Ag6SiF12 (R-3); r²SCAN; Ag 4d partial density of states at the Fermi level per eV per Ag atom 0.86; Si 3p partial density of states at the Fermi level per eV per Si atom 0.005; F 2p partial density of states at the Fermi level per eV per F atom 0.18
YFeGa4 (P2_1/m, no. 11); r²SCAN; Y 4d partial density of states at the Fermi level per eV per Y atom 0.29; Fe 3d partial density of states at the Fermi level per eV per Fe atom 0.73; Ga 4s partial density of states at the Fermi level per eV per Ga atom 0.041; Ga 4p partial density of states at the Fermi level per eV per Ga atom 0.15
NiPd4 (I4/mmm); r²SCAN; Ni 3d partial density of states at the Fermi level per eV per Ni atom 0.98; Pd 4d partial density of states at the Fermi level per eV per Pd atom 0.83
Sr10Fe10O29 (Pmmm); r2SCAN+U; Sr 4d partial density of states at the Fermi level per eV per Sr atom 0.002; Fe 3d partial density of states at the Fermi level per eV per Fe atom 0.13; O 2p partial density of states at the Fermi level per eV per O atom 0.12
Rh6In5Al (Cmmm); r²SCAN; Rh 4d partial density of states at the Fermi level per eV per Rh atom 0.76; In 5s partial density of states at the Fermi level per eV per In atom 0.018; In 5p partial density of states at the Fermi level per eV per In atom 0.25; Al 3p partial density of states at the Fermi level per eV per Al atom 0.22
UCuSb2 (P2_1/m, no. 11); r²SCAN; U 6d partial density of states at the Fermi level per eV per U atom 0.25; U 5f partial density of states at the Fermi level per eV per U atom 0.93; Cu 3d partial density of states at the Fermi level per eV per Cu atom 0.053; Sb 5s partial density of states at the Fermi level per eV per Sb atom 0.018; Sb 5p partial density of states at the Fermi level per eV per Sb atom 0.17
Pd2NiAl (Fm-3m); r²SCAN; Pd 4d partial density of states at the Fermi level per eV per Pd atom 0.31; Ni 3d partial density of states at the Fermi level per eV per Ni atom 1.06; Al 3p partial density of states at the Fermi level per eV per Al atom 0.38
Mg6In3Al (P-3m1, no. 164); r²SCAN; In 5s partial density of states at the Fermi level per eV per In atom 0.11; In 5p partial density of states at the Fermi level per eV per In atom 0.39; Al 3p partial density of states at the Fermi level per eV per Al atom 0.41
IrWO6 (P2_1/c, no. 14); r²SCAN; Ir 5d partial density of states at the Fermi level per eV per Ir atom 0.44; W 5d partial density of states at the Fermi level per eV per W atom 0.036; O 2p partial density of states at the Fermi level per eV per O atom 0.12
Y2ScAu3 (P4/mmm, no. 123); r²SCAN; Y 4d partial density of states at the Fermi level per eV per Y atom 0.67; Sc 3d partial density of states at the Fermi level per eV per Sc atom 0.73; Au 5d partial density of states at the Fermi level per eV per Au atom 0.083
Ca5Au2Cd (I4/mcm, no. 140); r²SCAN; Ca 3d partial density of states at the Fermi level per eV per Ca atom 0.57; Au 5d partial density of states at the Fermi level per eV per Au atom 0.034; Cd 4d partial density of states at the Fermi level per eV per Cd atom 0.006
Ni5InAl4 (P4/mmm); r²SCAN; Ni 3d partial density of states at the Fermi level per eV per Ni atom 0.50; In 5s partial density of states at the Fermi level per eV per In atom 0.053; In 5p partial density of states at the Fermi level per eV per In atom 0.25; Al 3p partial density of states at the Fermi level per eV per Al atom 0.25
CaPt2GeSi (P4/nmm, no. 129); r²SCAN; Ca 3d partial density of states at the Fermi level per eV per Ca atom 0.32; Pt 5d partial density of states at the Fermi level per eV per Pt atom 0.40; Ge 4s partial density of states at the Fermi level per eV per Ge atom 0.031; Ge 4p partial density of states at the Fermi level per eV per Ge atom 0.49; Si 3p partial density of states at the Fermi level per eV per Si atom 0.29
Zr2Zn3In3 (Pmmm, no. 47); r²SCAN; Zr 4d partial density of states at the Fermi level per eV per Zr atom 0.70; Zn 3d partial density of states at the Fermi level per eV per Zn atom 0.008; In 5s partial density of states at the Fermi level per eV per In atom 0.010; In 5p partial density of states at the Fermi level per eV per In atom 0.14
Mg8In5Ga (I-4, no. 82); r²SCAN; In 5s partial density of states at the Fermi level per eV per In atom 0.098; In 5p partial density of states at the Fermi level per eV per In atom 0.63; Ga 4s partial density of states at the Fermi level per eV per Ga atom 0.067; Ga 4p partial density of states at the Fermi level per eV per Ga atom 0.78
La6CoSn2 (Fm-3m, no. 225); r²SCAN; La 5d partial density of states at the Fermi level per eV per La atom 0.69; La 4f partial density of states at the Fermi level per eV per La atom 0.089; Co 3d partial density of states at the Fermi level per eV per Co atom 0.31; Sn 5s partial density of states at the Fermi level per eV per Sn atom 0.004; Sn 5p partial density of states at the Fermi level per eV per Sn atom 0.10
La3Pt2 (R-3, no. 148); r²SCAN; La 5d partial density of states at the Fermi level per eV per La atom 1.05; La 4f partial density of states at the Fermi level per eV per La atom 0.11; Pt 5d partial density of states at the Fermi level per eV per Pt atom 0.12
TmCuAs2 (P4/nmm, no. 129); r²SCAN; Tm 5d partial density of states at the Fermi level per eV per Tm atom 0.13; Cu 3d partial density of states at the Fermi level per eV per Cu atom 0.095; As 4s partial density of states at the Fermi level per eV per As atom 0.023; As 4p partial density of states at the Fermi level per eV per As atom 0.23
Na3Zn2O4 (Pnnm, no. 58); r²SCAN; Zn 3d partial density of states at the Fermi level per eV per Zn atom 0.23; O 2p partial density of states at the Fermi level per eV per O atom 0.76
WMoPt3 (C2/m, no. 12); r²SCAN; W 5d partial density of states at the Fermi level per eV per W atom 0.72; Mo 4d partial density of states at the Fermi level per eV per Mo atom 0.97; Pt 5d partial density of states at the Fermi level per eV per Pt atom 0.43
Pd8SnAs2 (C2/m, no. 12); r²SCAN; Pd 4d partial density of states at the Fermi level per eV per Pd atom 0.27; Sn 5s partial density of states at the Fermi level per eV per Sn atom 0.080; Sn 5p partial density of states at the Fermi level per eV per Sn atom 0.36; As 4s partial density of states at the Fermi level per eV per As atom 0.054; As 4p partial density of states at the Fermi level per eV per As atom 0.46
Ti2In2C (R-3m, no. 166); r²SCAN; Ti 3d partial density of states at the Fermi level per eV per Ti atom 0.66; In 5s partial density of states at the Fermi level per eV per In atom 0.043; In 5p partial density of states at the Fermi level per eV per In atom 0.27; C 2p partial density of states at the Fermi level per eV per C atom 0.039
Cu6ScO8 (Fm-3m, no. 225); r²SCAN; Cu 3d partial density of states at the Fermi level per eV per Cu atom 0.11; Sc 3d partial density of states at the Fermi level per eV per Sc atom 0.009; O 2p partial density of states at the Fermi level per eV per O atom 0.093
Y3PdAu2 (P4/mmm, no. 123); r²SCAN; Y 4d partial density of states at the Fermi level per eV per Y atom 0.75; Pd 4d partial density of states at the Fermi level per eV per Pd atom 0.23; Au 5d partial density of states at the Fermi level per eV per Au atom 0.097